DFT results

Compound & Symmetry & Case & Theory & Remark & Result \\
\hline
substitutional Ti on the Cu site at the coincidence-site interface of Al-terminated θ-CuAl$_{2}$(001) and O-terminated α-quartz SiO$_{2}$(0001) & - & one solute per 1.08 nm² of interface, lattice-matched at 3:5 surface cells with a 15° twist, mismatch strain of 3.5% and -0.4% taken up by SiO$_{2}$ & PBEsol & the same calculation in r2SCAN missed its lab check; an idealized interface, with no sites tried inside the SiO2; the partner has distorted; may depend strongly on the coverage; the conductor would break within itself first; the fracture surfaces are metastable; the bare oxygen-rich face may have a lower form & Rice-Wang embrittlement energy per solute atom, signed negative for embrittlers and positive for cohesion enhancers, solute ending up on the CuAl$_{2}$ fracture surface 0.50 eV \\
substitutional Se replacing the dangling-bond N of the Ga3 back-bonded site near the Al$_{2}$O$_{3}$–Al$_{0.25}$Ga$_{0.75}$N(0001) interface & - & N-face Al$_{0.25}$Ga$_{0.75}$N(000$\bar{1}$)/Al$_{2}$O$_{3}$, interface no. 2, 1.2 Å on the Al$_{0.25}$Ga$_{0.75}$N side & HISS & one site in one model; not checked against measurements & passivation reaction energy (negative if exothermic) exchanging atoms with trigonal Se and N2 molecules (Fermi level at mid-gap of Al0.25Ga0.75N) -1.43 eV \\
β-gallium oxide & - & defect pair of a calcium atom occupying a gallium lattice site and a vacancy on the oxygen sublattice, charge +2, spin 1/2, on the Ga site with 4 O at a mean 1.84 Å and the O site with 3 Ga at a mean 1.91 Å, about C1 symmetry, nucleus: Ga with 4 O at 1.83 to 1.86 Å, 3.36 Å from the atom with the most spin & PBEsol on HSE06 geometries & - & C$_{Q}$(⁶⁹Ga) 15.9 MHz; Voronoi spin population of the atom -0.001 electrons \\
near-interface O interstitial at SiO$_{2}$ on GaN(1$\bar{1}$00) & - & site in a-SiO$_{2}$ at 0.5 Å from interface no. 1, coordinated by 2 Si in the 0 state and by 2 Si in the -2 state & HSE06 & one site in one model; the defect moves or rebonds away from this site & net spin moment, q = 0 0.00 μ_B; O–Si bond length, the shortest bond of the O atom, in charge state 0 1.619 angstrom; q$_{IAO}$(O), charge state 0 -0.90 e \\
BN & F-43m & Fe on B's site, charge 0, spin 5/2, about Td symmetry, nucleus: B with 4 N at 1.54 to 1.57 Å, 5.13 Å from the atom with the most spin, mean of 12 alike & PBEsol on HSE06 geometries & - & isotropic component of the boron-11 hyperfine interaction 0.23 MHz; ¹¹B anisotropic hyperfine constant b (A∥ = a + 2b) 0.19 MHz; ¹¹B quadrupolar coupling constant C$_{Q}$ 0.11 MHz; Voronoi spin population of the atom 0.002 electrons \\
decomposition of surface-bound CH$_{3}$CH$_{2}$OH to surface-bound CH$_{3}$CH$_{2}$O and H on Ru(0001) with 2.0 coadsorbed CH$_{2}$CHCHCH$_{2}$ per nm² & - & surface cell area 1.02 nm² & rev-vdW-DF2 & - & oxygen-hydrogen distance in the activated complex (bond being broken) 1.42 angstrom; TS imaginary mode frequency with a frozen slab (absolute value) 1093 1/cm; Bader charge on the adsorbate in the transition state (net) -0.41 e; ZPVE correction to the forward barrier height -0.23 eV \\
the gas-phase protolysis Ta(CH3)3Cl2 + CH3OH → Ta(CH3O)(CH3)3Cl + HCl & - & - & PBE0-D3(BJ)//ωB97X-D3(BJ) & the same calculation in ωB97M-V missed its lab check on transition metals' reaction enthalpies & enthalpy of reaction at 298 K -11.3 kJ/mol \\
orthorhombic silicon carbodiimide nitride & Aea2 & bismuth atom occupying a silicon lattice site & HSE06 & - & nearest-neighbor Bi-N distance (charge state +1) 2.04 angstrom; off-center distance of the Bi dopant, charge state +1 0.32 angstrom; nearest-neighbor Bi-N distance (charge state 0) 2.13 angstrom; off-center distance of the Bi dopant, charge state 0 0.69 angstrom; nearest-neighbor Bi-N distance (charge state -1) 2.18 angstrom; off-center distance of the Bi dopant, charge state -1 0.77 angstrom \\
charge-compensated Ba-doped tetragonal ZrO$_{2}$ (P42/nmc) with Ba on 6.25% of cation sites and vacancies on 3.12% of O sites & - & on a (001) polar-phase template at -2% epitaxial strain, in its own energetically favored orientation, one Zr$_{30}$Ba$_{2}$O$_{62}$ quasirandom configuration & r²SCAN+rVV10 & this method missed its lab check; the tetragonal cell is distorted, and is tetragonal only on average & energy referenced to the polar Pca21 film -3.4 meV per formula unit \\
a single Bi adatom on graphene & - & - & PBEsol & the same calculation in r2SCAN+rVV10 missed its lab check on metal adatoms & ΔE$_{ads}$ from the free atom (negative = exothermic) -0.041 eV \\
F-terminated m-HfO$_{2}$($\bar{1}$11) (18.3 F nm⁻²) & - & surface O atom (bonded to 3 Hf; 3.1 Å below the adsorbate-free surface's top heavy atom) beside intact adsorbed Si(OEt)4, 0.76 nm⁻² coverage & r²SCAN+rVV10 & the surface is metastable, as it has a lower form; a bond of the surface opens & length of the shortest oxygen–hafnium bond 2.01 angstrom; distance from O to its farthest bonded Hf neighbor 2.17 angstrom \\
C-doped cubic BN (F-43m) with 6.25% of the N sites substituted (5.3×10²¹ cm⁻³) & - & periodic charge-neutral doping, pristine r2SCAN lattice constants, SOC not included & TASK on r²SCAN geometries & not checked against measurements; the Fermi level is uncertain & depth of the Fermi level below the VBM 0.391 eV; distance of the Fermi level below the bottom of the conduction band 5.463 eV \\
F-bearing amorphous SiO$_{2}$, rearranged & - & one impact of a neutral 50 eV Ar atom, polar angle 30° from the surface normal, flight line 1.24 Å from O 2.6 Å down from the top and 1.90 Å from Si 4.0 Å down from the top, slab temperature 0 K & r²SCAN molecular dynamics & not checked against measurements; the slab is thin for this impact; one trajectory, not a mean; a learned potential made the glass & kinetic energy of the transmitted Ar 26.53 eV; share of its energy that the transmitted Ar keeps 53.1 %; exit angle of the transmitted Ar (from the normal) 24 degrees; scattering angle of the transmitted Ar (from its incident direction) 34 degrees \\
amorphous Ga-Zn oxide (Ga:Zn = 1:1) & - & O atom (bonded to 1 Ga and 2 Zn; to 2 Ga and 2 Zn without the defect; 2.98 Å from the defect) at an O vacancy holding two H (charge +2; as one H on metal and a hydroxyl; the missing O was bonded to 2 Ga and 1 Zn; nearest metals Ga at 1.9 Å, Ga at 1.9 Å, Ga at 3.5 Å, Zn at 3.8 Å and Ga at 3.8 Å) & r2SCAN & such values missed their lab check; a learned potential made the glass; includes a lasting rearrangement of the glass & ¹⁷O quadrupole coupling constant (C_Q) -4.43 MHz; EFG tensor asymmetry 0.39 \\
melt-quenched amorphous InGaZnO$_{4}$ (quench rate 3 K/ps) & - & Ga atom (bonded to 4 O; 3.88 Å from the defect) at an O vacancy with one H 2.3 Å away (charge -1; as H on metal; the missing O was bonded to 2 In and 1 Ga; the metals nearest to the vacant site are Ga at 1.4 Å, In at 1.8 Å, In at 2.2 Å, Ga at 3.3 Å and Zn at 3.5 Å) & r2SCAN & not checked against measurements; a learned potential made the glass; metals trap two of the electrons, and in HSE06 such forms are almost never as stable as charge +1; without the cell's charged background, about 0.2 eV higher per unit of positive charge; with the core hole its sign may differ & initial-state chemical shift of the Ga 1s binding energy from its mean in the defect-free film -0.28 eV; initial-state Ga 1s core-level binding energy shift relative to the same atom in the defect-free structure -0.04 eV \\
4H-silicon carbide & - & interstitial platinum, 4H, charge q = 0, n$_{def}$ = 1 × 10²⁰ cm⁻³, isotropic average & r²SCAN + T-matrix and Boltzmann transport & this method missed its lab check & phonon thermal conductivity at 200 K 126 W/m·K; phonon thermal conductivity at 400 K 79.7 W/m·K; phonon thermal conductivity at 600 K 61.9 W/m·K \\